{"compound": "amorphous 5:1:6 indium-gallium-zinc oxide", "system": "O atom (bonded to 2 In and 2 Zn; 3.06 Å from the defect) at interstitial H (charge -1; as a hydroxyl; nearest metals Zn at 2.3 Å, Zn at 2.6 Å, In at 2.7 Å, In at 2.9 Å and In at 2.9 Å)", "method": "LAK on r2SCAN geometries", "remark": "such values missed their lab check; a learned potential made the glass; it may ionize in a larger cell; metals trap two of the electrons, and in HSE06 such forms are almost never as stable as charge +1; includes a lasting rearrangement of the glass", "quadrupole coupling C_Q of ¹⁷O [MHz]": 4.17}
{"compound": "β-Si3N4(0001) (clean surface)", "system": "etch step CHF3(g) → CHF (on 1 N) + 2 F (each on 1 Si), with the surface's Si-N parted, and Si-N and Si-N formed (CHF3 breaking its C-F bond), 1.50 nm² supercell", "method": "r2SCAN+rVV10", "remark": "not checked against measurements; the surface is metastable, as it has a lower form", "reaction energy (from the separated reactants to the product) [eV]": -5.60}
{"compound": "3C-carborundum", "system": "Nb(Si), net charge +1 e", "method": "r2SCAN + T-matrix", "remark": "not checked against measurements; the defect's scattering is probably a little low; a charged defect's resonance can depend on the cell's size", "lowest resonant phonon-scattering frequency (sharp or broad, from the scattering phase shifts) [THz]": 5.3}
{"compound": "unmodified gold (111)", "system": "ordered monolayer of the alkyne C6H10 (R-C≡CH → RCC* + ½ H2, R = butyl), surface density 3.92 molecules per nm², 2 in each cell", "method": "rev-vdW-DF2", "remark": "this kind of calculation missed its lab check; without the herringbone reconstruction", "monolayer thickness (from the uncoated surface's top atom to the molecules', not counting H) [Å]": 5.5}
{"compound": "interstitial O in amorphous In-Ga oxide (In:Ga = 1:5)", "system": "at a site where it rests at charge 0 as a peroxide ion, with O bonded to Ga at 1.97 Å, Ga at 2.01 Å, and O bonded to Ga at 1.95 Å, In at 2.23 Å", "method": "DFT-r2SCAN", "remark": "a learned potential made the glass; not checked against measurements, and a related check on crystals missed; the RPA puts such levels lower in energy; one site in one model", "transition level below conduction band (0/-2) [eV]": 0.98}
{"compound": "m-hafnium(IV) oxide", "system": "Ba(Hf)–Ti(Hf) pair, most stable geometry for each charge state", "method": "DFT-HSE06", "remark": "the supercell may bias an open shell's anisotropy; not checked against measurements", "lowest principal value of the elastic dipole (positive if it expands the crystal) (charge -3, Fermi level at the valence band top) [eV]": 16.9, "middle principal value of the elastic dipole (positive if it expands the crystal) (charge -3, Fermi level at the valence band top) [eV]": 22.1, "highest principal value of the elastic dipole (positive if it expands the crystal) (charge -3, Fermi level at the valence band top) [eV]": 43.9}
{"compound": "2H-MoSe2 (P63/mmc) with I on 1% of the Se sites (3.2×10²⁰ cm⁻³)", "system": "bulk layered crystal, periodic array of neutral dopants, at the undoped r2SCAN+rVV10 lattice, no spin-orbit coupling", "method": "r2SCAN on r2SCAN+rVV10 geometries", "remark": "the same calculation in HSE06 missed its lab check", "calculated change in the band gap (undoped host with as many electrons in jellium) [eV]": -0.001}
{"compound": "Ga single atom on defective free-standing 1H-MoSe2 monolayer with a four-atom vacancy (1 Mo + 3 neighbouring Se) cut from the upper side", "method": "r2SCAN+rVV10", "remark": "not checked against measurements; a trap on the path costs more to leave; from below, a trap on the path costs more to leave; leaving the opening costs more", "barrier to pass through the sheet from where it lands (from above) [eV]": 0.18, "barrier to pass through the sheet from where it lands (from below) [eV]": 0.07}
{"compound": "Si(OEt)4 adsorbed on bare GaN(10-10)", "system": "molecular adsorption, coverage 0.55 nm⁻²", "method": "r2SCAN+rVV10", "remark": "partly dissociated, with a bond stretched by over 18%", "deformation energy of the surface [eV]": 0.69, "deformation energy of the adsorbate [eV]": 4.44, "interaction energy of the deformed adsorbate and surface [eV]": -8.74, "nonlocal dispersion term of the adsorption energy [eV]": -0.94}
{"compound": "trinickel aluminide", "space_group": "Pm-3m", "system": "randomly placed interstitial O atoms, c = 2.9/100 per lattice site, FM starting guess, static ions, averaged over current directions, 1/ρ = 1/ρ_↑ + 1/ρ_↓", "method": "r2SCAN + Kubo-Greenwood on PBEsol geometries", "remark": "not checked against measurements; spin mixing could raise it; any ferromagnetism of this host is weak, and may not be real; this functional tends to overestimate metals' moments", "residual resistivity [μΩ cm]": 81.4, "residual resistivity per defect concentration [μΩ cm per % of sites]": 28}
{"compound": "amorphous ternary oxide containing gallium and zinc in a mole ratio of 1 to 2", "system": "Ga atom (bonded to 4 O; 3.58 Å from the defect) at interstitial H (charge -1; as a hydroxyl; nearest metals Ga at 2.5 Å, Zn at 2.6 Å, Zn at 2.7 Å, Zn at 2.8 Å and Ga at 2.8 Å)", "method": "DFT-r2SCAN", "remark": "not checked against measurements; a learned potential made the glass; metals trap two of the electrons, and in HSE06 such forms are almost never as stable as charge +1; without the cell's charged background, about 0.2 eV higher per unit of positive charge; with the core hole its sign may differ", "initial-state Ga 1s binding-energy shift (relative to its element's mean in the defect-free film) [eV]": 0.46, "initial-state Ga 1s binding-energy shift (relative to the same atom without the defect) [eV]": 0.01}
{"compound": "surface reaction SiH(CH3)3_ads → Si(CH3)3_ads + H_ads on Ru(0001) with 9.8 × 10¹⁴ cm⁻² of preadsorbed O", "system": "1.02 nm² surface supercell", "method": "harmonic transition-state theory on r2SCAN+rVV10//rev-vdW-DF2", "remark": "the same calculation in rev-vdW-DF2 missed its lab check on clean surfaces' barriers; any barrier to entering the layer is left out; may be too fast, as any rise to the separated fragments isn't counted", "log10 of the reaction probability per collision from the gas (300 °C, if the layer doesn't block it)": 0.0}
{"compound": "MoF6 on Si-terminated tetragonal MoSi2(112) with 6.5 preadsorbed Cl atoms per nm²", "system": "1.24 nm² surface supercell", "method": "optB88-vdW//rev-vdW-DF2", "remark": "the same calculation in rev-vdW-DF2 missed its lab check on clean surfaces; the surface itself rearranges; the layer rearranges into a higher form than its reference, and a lower one may exist; a ligand has nearly left the adsorbed molecule; may include a further rebuilding of the surface", "change in adsorption energy from the clean surface (positive if weaker) [eV]": 1.51}
{"compound": "unmodified rhodium (111)", "system": "ordered monolayer of the alkyne C14H26 (R-C≡CH → RCC* + ½ H2, R = dodecyl), surface density 5.36 molecules per nm², 1 in each cell", "method": "optB88-vdW on rev-vdW-DF2 geometries", "remark": "this kind of calculation missed its lab check; such changes were mostly too negative; noisy by about 0.05 eV", "change in work function on coating [eV]": -1.48}
{"compound": "HfO2/SiO2/Si0.75Ge0.25(001) (channel strained to Si)", "system": "O atom (bonded to 2 Si at 1.61 to 1.63 Å with an angle of 159°; 2.3 Å from the defect's centre; 0.1 Å into the Si0.75Ge0.25 from the Si0.75Ge0.25/SiO2 interface at the channel's lower face) at a Si dangling bond (backed by two Ge and one O) with added S (charge 0; spin moment 1 μB; 0.8 Å into the amorphous SiO2 from the Si0.75Ge0.25/SiO2 interface at the channel's lower face) in a stack", "method": "PBEsol ΔSCF on HSE06 geometries", "remark": "atoms' shifts narrowly missed their lab check; one small model of the interface; the alloy is an ordered stand-in; the mean of any spin-split line; includes this model's interface dipole", "core-level O 1s binding-energy shift (relative to the mean line inside the amorphous SiO2 on the channel's upper face without the defect) [eV]": -1.69}
{"compound": "amorphous 3:2:1 indium-gallium-zinc oxide", "system": "O atom (neighbours Ga at 1.92 Å (which has 5 O), In at 2.17 Å (6 O), In at 2.20 Å (5 O), In at 2.32 Å (5 O)), pristine structure from quench run 1, 1 eV line broadening, absolute energy scale set by the measured peak of ZnO", "method": "LAK with a full core hole on r2SCAN geometries", "remark": "such values missed their lab check; a learned potential made the glass", "onset of the O K-edge absorption (where the cross-section reaches 0.25 Mb) [eV]": 532.01, "centroid of the O K-edge absorption (over 528 to 548 eV) [eV]": 538.42, "peak energy of the O K-edge absorption (1st of 2 peaks) [eV]": 533.6, "peak energy of the O K-edge absorption (2nd of 2 peaks) [eV]": 538.4}
{"compound": "wurtzite InN", "space_group": "P63mc", "system": "Mo on In's site, charge +3, no free-carrier scattering, 1e20 defects/cm³, averaged over directions", "method": "HSE06 (partly with r2SCAN force constants) + T-matrix and Boltzmann transport", "remark": "the same calculation in r2SCAN missed its lab check on dopants that give free carriers; the change in the bonds probably reaches beyond the atoms calculated; from a small supercell, whose images affect the defect strongly", "lattice thermal conductivity at 300 K (with only the defect's mass change) [W/(m K)]": 121}
{"compound": "thermal Ir ALD process (precursor: Ir(CH2CHCHCH2)(C5H5), reactant: NH3, substrate: Ir(211))", "system": "doses: 10 Pa for 2 s then 100 Pa for 10 s, with 5 s purges", "method": "a mean-field microkinetic model on optB88-vdW//rev-vdW-DF2 (worse than guessing on published processes)", "remark": "this model missed its lab check; every site acts as a step edge in the model; the precursor already loosens a ligand as it lands; the model has no sink for the precursor's carbon, so any that stays limits growth; no growth of Ir, with solid C favoured; that may be false, as this functional puts deposition too far uphill", "net Ir growth per cycle (100 °C) [atoms/nm²]": 0.040}
{"compound": "monoclinic zirconium(IV) oxide", "system": "Cl(O)–V(O) pair, charge 0, spin 1/2, on the O site with 3 Zr at a mean 2.09 Å and the O site with 3 Zr at a mean 2.09 Å, about C1 symmetry, nucleus: Zr with 7 O at 2.07 to 2.27 Å, 3.09 Å from the atom with the most spin", "method": "r2SCAN on HSE06 geometries", "remark": "hardly checked against measurements for such a metal; much of the isotropic part may be the PAW potential's error; the isotropic part is numerically unsure by about 3 MHz; the orbital term is left out, and may be large; the isotropic part lacks core polarization; in a test radical the isotropic part was over 25% off the all-electron value", "isotropic ⁹¹Zr hyperfine coupling a [MHz]": 25.9}
{"compound": "Mo(110) (clean surface)", "system": "N atom (bonded to 2 C and Ta, and to Mo of the surface; one of 2 alike) of intact adsorbed Ta(NtBu)(NEt2)3, at a coverage of 0.65/nm²", "method": "r2SCAN on r2SCAN+rVV10 geometries", "Bader charge of N (ground state) [e]": -1.22, "Bader charge of N (with the core hole, counting its charge) [e]": -1.19, "adsorbate's gain of Bader electrons with the core hole (which overstates the charge transfer)": 0.69}
{"compound": "interstitial O near the interface of amorphous Al2O3 on amorphous SiO2", "system": "5.5 Å into the amorphous Al2O3 from interface 2, bonded to 1 O at charge +2, bonded to 2 Al at charge -2, Fermi level at the VBM of amorphous Al2O3, against O2 molecules", "method": "DFT-HSE06", "remark": "one site in one model; includes a wider rearrangement of the stack; not converged with the cell's size; not checked against measurements", "formation energy (charge +1) [eV]": -1.40, "formation energy (charge 0) [eV]": 0.21}
{"compound": "Al8SbAs7", "space_group": "F-43m", "system": "W on Al's site, an ordered alloy, on the 16e site with 3 As + 1 Sb neighbours at a mean 2.49 Å, in the growth that favours it most, with chemical potentials relative to the elements of 0 eV for W and -0.54 eV for Al", "method": "r2SCAN with HSE06 band edges", "remark": "not checked against measurements", "formation energy with Fermi level at valence band top (charge +3) [eV]": 2.70, "formation energy with Fermi level at valence band top (charge +2) [eV]": 2.40, "formation energy with Fermi level at valence band top (charge +1) [eV]": 2.32, "formation energy with Fermi level at valence band top (charge 0) [eV]": 3.62, "formation energy with Fermi level at valence band top (charge -1) [eV]": 5.60, "formation energy with Fermi level at valence band top (charge -2) [eV]": 7.34}
{"compound": "hydroxylated α-Al2O3(0001) surface with 15.3 bridging OH groups per nm²", "system": "O atom (in a molecule with no bond to the surface; bonded to C and Si; accepting 2 H bonds from O) of intact adsorbed SiMe3(OMe), at a coverage of 0.73/nm²", "method": "HSE06 ΔSCF on r2SCAN+rVV10 geometries", "remark": "its lab check passed, but had no case like this", "core-level O 1s binding energy (from the vacuum level of the adsorbate-free surface, calibrated to one measured line) [eV]": 536.96, "core-level O 1s binding-energy shift (relative to the substrate's own line) [eV]": 2.81}
{"compound": "wurtzite zinc monoxide", "space_group": "P6_3mc", "system": "Ag(Zn)–Al(Zn) pair, most stable geometry for each charge state", "method": "DFT-HSE06", "remark": "it may have changed its form; not checked against measurements", "transition level above the valence band top at -2% biaxial strain in the (001) plane (+1/0) [eV]": 0.770}
{"compound": "interstitial H in amorphous In-Ga-Zn oxide (In:Ga:Zn = 2:1:1)", "system": "171-atom sample no. 3", "method": "r2SCAN + transition-state theory", "remark": "a learned potential made the glass; not checked against measurements", "ratio of the proton's diffusivity to the deuteron's (at 100 °C)": 4.1, "ratio of the proton's diffusivity to the deuteron's (at 200 °C)": 2.6, "ratio of the proton's diffusivity to the deuteron's (at 300 °C)": 2.1, "ratio of the proton's diffusivity to the deuteron's (at 400 °C)": 1.9}
{"compound": "amorphous In-Ga-Zn oxide (In:Ga:Zn = 2:2:1)", "system": "O atom (neighbours Zn at 1.96 Å (which has 4 O), Zn at 1.97 Å (4 O), In at 2.18 Å (6 O), In at 2.23 Å (5 O)), defect-free, quenched sample 5, 1 eV broadening, energy scale calibrated to ZnO's measured peak", "method": "r2SCAN with a full core hole", "remark": "such values missed their lab check; a learned potential made the glass", "onset of the O K-edge absorption (where the cross-section reaches 0.25 Mb) [eV]": 532.04, "centroid of the O K-edge absorption (over 528 to 548 eV) [eV]": 538.33, "peak energy of the O K-edge absorption (1st of 2 peaks) [eV]": 533.8, "peak energy of the O K-edge absorption (2nd of 2 peaks) [eV]": 536.3}
{"compound": "hydroxylated α-cristobalite SiO2(101) (4.9 OH/nm², single silanols)", "system": "etch step (*O)3SiF + Cl2(g) → (*O)2SiClF + *OCl (Cl2 breaking the Si-O back bond), 1.63 nm² supercell", "method": "HSE06-D3(BJ)//r2SCAN+rVV10 with a ωB97M-V cluster correction", "remark": "not checked against measurements", "adsorption energy before reaction (negative if bound) [eV]": -0.35, "reaction energy (from the separated reactants to the product) [eV]": 1.93}
{"compound": "otherwise clean Si(001)-2×1 with an in-plane strain of +3.0%", "system": "reaction PH2* → PH* + H* (decomposition of an adsorbed fragment; the group's H moves to a surface Si atom that is two bonds from its site, and its P atom bonds to a surface Si atom that is two bonds from its site) at the two atoms of one dimer (Si-PH2 and Si-H), surface cell area 2.51 nm²", "method": "HSE06-D3(BJ)//r2SCAN+rVV10", "remark": "r2SCAN+rVV10 missed its lab check on barriers; a bare dimer is flat rather than buckled in some state; a spin crossing wasn't calculated; on this stretched face a flat dimer may be lower", "activation barrier (largest rise from a minimum to a saddle) [eV]": 1.02}
{"compound": "one W atom coadsorbed with 0.25 monolayer of O on Cu(100)", "method": "DFT-PBEsol", "remark": "not checked against measurements; the adatom is metastable, as it's lower once it enters or rearranges the surface; it may sink or react before it hops; the added element's arrangement is assumed", "hopping diffusion barrier in the easiest direction [eV]": 0.418}
{"compound": "Bi replacing B next to a vacant N site in a free-standing h-BN monolayer", "method": "r2SCAN+rVV10", "remark": "depends on the cell's size; not checked against measurements", "formation energy when neutral (from solid Bi, α-B and N2 gas) [eV]": 9.66}
{"compound": "Ta at the CSL interface of Ru(0001) with two graphene layers", "system": "a single solute atom per 0.82 nm², 13:16 in-plane cell ratio, misoriented by 13.9°, graphene strained -1%/-1%", "method": "RPBE+D4", "remark": "not checked against measurements; an idealized interface, with no sites tried inside the graphene; its dispersion energy is unsure; its electronic state is unsure", "segregation energy from a substitutional site in bulk Ru (negative if bound) (most stable site) [eV]": -0.12}
{"compound": "isolated Co atom adsorbed at the B-type ledge of Ti(0001) (triangular microfacet geometry)", "method": "r2SCAN+rVV10", "remark": "this method missed its lab check on metal adatoms", "adsorption energy at the step's foot, from the free atom (negative if bound) [eV]": -4.930}